| Crystal | Space group | Case | Functional | Result | measured |
|---|---|---|---|---|---|
| AlAs₂Ga₃P₂ | Fmm2 | +3.6% shear strain between [010] and [001] | r2SCAN meta-GGA | lowest optical phonon at the zone centre (negative if imaginary) 98.61 cm⁻¹; mean electronic relative permittivity 9.635; long-wavelength refractive index (mean over directions) 3.104 | - |
| ILi | P3̄m1 | -0.5% uniaxial strain along [1-100] | HSE06+D3 | lattice constant a 4.595 Å; lattice constant c 7.072 Å; density 3.424 g/cm³; mean distance to the nearest neighbour 2.732 Å; shortest distance from I to its first shell of neighbours 2.732 Å; longest distance from I to its first shell of neighbours 2.815 Å | unstrained ILi (NaCl structure, Fm-3m): density = 4.061 g/cm³ (298 K, X-ray density, X-ray diffraction) |
| PdIn | Pm-3m | +0.75% uniaxial strain along [111] | LDA+SOC | lowest optical phonon at the zone centre (negative if imaginary) 143.1 cm⁻¹ | - |
| FeSbY₃ | Pm3̄m | - | DFT (PBEsol) | density of states within about 0.2 eV of the Fermi level 1.049 states/eV per atom; shear modulus (Hill average) 26.63 GPa; Young's modulus (Hill average) 69.11 GPa; Poisson's ratio (Hill average) 0.298; longitudinal speed of sound in a polycrystal 3.973 km/s; transverse speed of sound in a polycrystal 2.132 km/s | - |
| BaO₆RhSb | P312 | - | mBJ | hole mass (harmonic mean over directions) 3.187 m_e; largest spin moment on one atom 1.141 μB | - |
| Cd₃Pt | P4/mmm | - | r2SCAN meta-GGA | bulk modulus 84 GPa | - |
| CaFeOS | P2₁ | - | HSE06 hybrid DFT | highest zone-centre vibration of the computed cell 584.6 cm⁻¹ | - |
| SnS2 | R-3m | +4.5% uniaxial strain along [1-100] | HSE06+D3(BJ) | calculated band gap 1.8 eV | unstrained SnS2 (CdI2 type, P-3m1): band gap = 2.21 eV (single crystal, 300 K, indirect, allowed transitions, optical absorption) |